Calculated properties

When the Ti_Zr-V_O associate in monoclinic ZrO2 in P2_1/c (charge 0, spin 1, on the O site with 3 Zr at a mean 2.09 Å, about C1 symmetry, nucleus: Zr with 6 O at 2.04 to 2.16 Å, 4.14 Å from the atom with the most spin) is calculated with HSE06 (remark: not checked against measurements), the quadrupole coupling eQVzz/h of ⁹¹Zr is -65.1 MHz and the field-gradient asymmetry η is 0.37.

When a Re_In center in ordered In0.25Al0.75As in P-43m (ordered phase of the alloy) is calculated with HSE06, the distance from the Re atom to its nearest neighbour, As (charge +2) is 2.41 Å, the displacement of the Re atom from the lattice site (charge +2) is 0.03 Å, the distance from the Re atom to its nearest neighbour, As (charge +1) is 2.42 Å, the displacement of the Re atom from the lattice site (charge +1) is 0.02 Å, the distance from the Re atom to its nearest neighbour, As (charge 0) is 2.41 Å and the displacement of the Re atom from the lattice site (charge 0) is 0.02 Å.

We ran HSE06 on Ga substituting for As near the pseudomorphic In0.5Ga0.5As/InP(001) interface (1.0 Å into In0.5Ga0.5As from interface no. 1, site having 1 Ga and 3 In atoms as bonding partners) (remark: one site in one model) and found that its net spin moment (charge state +1) is 1 μB, its length of the Ga atom's shortest bond, to Ga (charge state +1) is 2.417 Å, its intrinsic atomic orbital (IAO) charge of the Ga atom (charge state +1) is -0.13 e and its largest Hirshfeld spin of one atom, on Ga (charge state +1) is 0.24 μB.

We ran a mean-field microkinetic model on r2SCAN+rVV10//rev-vdW-DF2 (worse than guessing on published processes) on an ABC-type thermal ALD process for CoAl on Al/Co-terminated CoAl(110) (A = Co(tmeda)Cl2, B = Al(CH3)2Cl, C = H2) (doses: 10 Pa for 2 s then 100 Pa for 10 s then 100 Pa for 10 s, with 5 s purges, tmeda: tetramethylethylenediamine) (remark: this model missed its lab check; the model has no sink for the precursor's carbon, so any that stays limits growth; the slab's lower magnetic state isn't used; self-limited growth, with solid AlN favoured) and found that its net Al growth per cycle (300 °C) is 0.45 atoms/nm² and its net Co growth per cycle (300 °C) is 0.41 atoms/nm².